DFT results

dissociation of adsorbed Ni(CH₂CHCH₂)(CH₂CHCH) into adsorbed Ni(CH₂CHCH₂) and CH₂CHCH on the Si-terminated NiSi₂(111) surface / rev-vdW-DF2 / r(Ni···C) of the scissile bond in the transition structure 2.13 Å / ν_imag of the transition state (magnitude, slab frozen) 78 cm-1 / q_Bader(ads) at the TS -1.79 e / ZPVE correction to the forward barrier height 0.00 eV
reaction Ni(CH2CHCH2)* + H* → Ni* + CH3CHCH2* on Ni-terminated δ-Ni2Si(100) (axes b < a < c) / rev-vdW-DF2 (remark: the saddle is only one stage's, and another may be higher; DFT didn't follow the whole path) / r(Ni···C) of the scissile bond in the transition structure 2.01 Å / dTS(C-H), forming bond 1.52 Å / ν_imag of the transition state (magnitude, slab frozen) 703 cm-1 / q_Bader(ads) at the TS -0.29 e / ZPVE correction to the forward barrier height -0.02 eV
reaction Ni(cyclo[CCHCHCHCH])(Cp)* → Ni(Cp)* + cyclo[CCHCHCHCH]* on Ni/Si-terminated NiSi(111) / rev-vdW-DF2 (remark: the saddle has no imaginary mode on a rigid slab) / r(Ni···C) of the scissile bond in the transition structure 2.81 Å / q_Bader(ads) at the TS -2.00 e / ZPVE correction to the forward barrier height -0.01 eV
reaction Ni(CH2CHCH2)(Cp)* → Ni(Cp)* + CH2CHCH2* on Al/Ni-terminated NiAl(110) / rev-vdW-DF2 (remark: DFT didn't follow the whole path) / r(Ni···C) of the scissile bond in the transition structure 1.94 Å / ν_imag of the transition state (magnitude, slab frozen) 104 cm-1 / q_Bader(ads) at the TS -0.41 e / ZPVE correction to the forward barrier height -0.10 eV
reaction Ni(dmap)* + H* → Ni* + Hdmap* on Ni(111), Hdmap: 1-dimethylamino-2-propanol, dmap: 1-dimethylamino-2-propoxide / rev-vdW-DF2 / r(Ni···C) of the scissile bond in the transition structure 3.30 Å / dTS(O-H), forming bond 1.43 Å / ν_imag of the transition state (magnitude, slab frozen) 854 cm-1 / q_Bader(ads) at the TS -0.31 e / ZPVE correction to the forward barrier height -0.10 eV